Computed values

Task: estimate the r2SCAN meta-GGA result for Rh substituting for Sr (Rh_Sr) in cubic STO (remark: the spin is unsure).
Answer: m_loc(Rh), q = 0, PAW-sphere projection 0.81 Bohr magnetons